Compound & Space group & System & Functional & Work function [eV] \\
\hline
HoCo4Ni & P-6m2 & (11-21) surface & r2SCAN meta-GGA & 4.07 \\